r2SCAN gives MnNb31N32 (Pm-3m) an E_form of -1.1 eV/atom.
r2SCAN+rVV10 gives Ba₂ZnSi₂O₇ (C2/c) an E_form of -3.0 eV/atom.
r2SCAN predicts that Lu₂WO₆ (P2/c) has an elongation of the Wulff shape of 1.03, a flatness of the crystal's equilibrium form of 1.048, a proportion of the equilibrium particle surface occupied by the dominant facet type of 42 %, a weighted surface energy of the Wulff shape of 1.08 J/m², a formation energy E_f of 5 nm NPs of -3.174 eV/atom and a sphericity Ψ of the equilibrium particle shape of 0.89.
the study of adsorption in BEEF-vdW (on RPBE's structures) predicts that the (10-1) surface of HfTi2C2 (C2/c) (slab: large) has a standard deviation of the chlorine adsorption energy over the BEEF-vdW ensemble of 0.25 eV.
r2SCAN predicts that the (102) surface plane of Zr₄ZnSi (P4/mcc) has a surface energy γ of 2.0 J/m².
r2SCAN gives Mn₃Co₂₀B₆ (Fm3̄m) a density of 8.23 g/cm³, a ΔE vs. competing phases of 44 meV/atom, a cohesive energy of 5.01 eV/atom and a density of states at the Fermi energy of 0.75 per eV per atom.
r2SCAN+rVV10 predicts that a neutral Te vacancy in Mg4CdTe5 (P3m1) (Te-rich) has a defect formation energy of 3.0 eV.
r2SCAN+rVV10 gives calcite calcium carbonate (R3̄c) an E_form of -2.5 eV/atom. As measured, CaCO3 (R-3c) has a formation enthalpy of -1207 kJ/mol (trigonal).
r2SCAN gives Co₇Pt (Fm3̄m) a density of 10.90 g/cm³, a ΔE vs. competing phases of 49 meV/atom, a cohesive energy of 4.85 eV/atom and a density of states at the Fermi energy of 0.81 per eV per atom.
r2SCAN predicts that AgHgS (P2₁/c) has a r2SCAN-calculated ε_inf of 9.30.
r2SCAN+rVV10 gives Bi₈Ge₇TcTe₂₀ (P1) an average volume per atom of 31 Å³ per atom.
G₀W₀@r2SCAN (with r2SCAN's spin-orbit coupling added) predicts that Rb2Y2B2TeO10 (P21/c) has a calculated Eg^dir (G0W0+SOC) of 6.04 eV and a calculated G₀W₀+SOC gap difference Eg(direct) − Eg(fundamental) of 0.02 eV.
r2SCAN+rVV10 predicts that the (110) surface plane of MgAl₂SiN₄ (I4̄2m) has a surface energy γ of 2.6 J/m².
r2SCAN predicts that GdY₃Te₄I₄ (Cmm2) has a calculated energy gap of 1.8 eV.
HSE06 gives Mo₃₂SeS₆₃ (P3m1) a calculated energy gap of 1.5 eV.
PBEsol gives the (210) surface plane of B20 cobalt monosilicide (P2₁3) (spin polarisation off) an E_vac − EF of 4.9 eV. Experiment gives CoSi (P213) a work function of 4.87 eV (polycrystal).